Simulation summary

Calculations on GeSb4S7 (P2_1/m, #11) with r2SCAN+rVV10 yield a conduction-band effective mass of 0.42 mₑ. With r²SCAN, we obtain for K4(O2)6Cl (Im-3, #204) a magnetization of 0.040 T. With r²SCAN, we obtain for In4Sn4Bi (I4/mmm, #139) an atomic volume of 27.6 Å^3/atom. Calculations on 193Ir Mössbauer spectroscopy of TaWIr6 (P4/mmm, #123) with r²SCAN yield an average isomer shift relative to Ir metal of 0.39 mm/s. Calculations on ScCo6Si6 (P6/mmm) with r²SCAN yield a Sc-3d N(EF) per eV per Sc atom of 0.36, a Co-3d N(EF) per eV per Co atom of 0.40 and a Si-3p N(EF) per eV per Si atom of 0.12. Calculations on ordered Cs1.5Rb0.5AgSb (Pm, #6) with HSE yield a theoretical minimum direct band gap of 1.69 eV, a theoretical energy gap including spin-orbit interaction of 1.68 eV and a theoretical lowest direct bandgap including spin-orbit interaction of 1.68 eV. With r²SCAN, we obtain for ScHfCo4 (F-43m) a formation energy of -0.27 eV/atom. With HSE, we obtain for MgVP4O12 (C2/c) a theoretical minimum direct band gap of 3.89 eV.